Calculated properties

harmonic phonons in HSE06 (as a correction to r2SCAN's) predicts that BeP2Si [I-42d] has a lowest optical phonon at Γ (negative if imaginary) by HSE06 of 197 cm⁻¹, a highest phonon at Γ without the LO shift by HSE06 of 610 cm⁻¹, a lowest frequency by HSE06 among the waves that double the primitive cell (negative if imaginary) of 142 cm⁻¹, a most imaginary phonon (negative, or 0 if there is none) by HSE06 of 0 cm⁻¹, a top of the phonon spectrum by HSE06 of 633 cm⁻¹ and a mean phonon frequency by HSE06 of 389 cm⁻¹.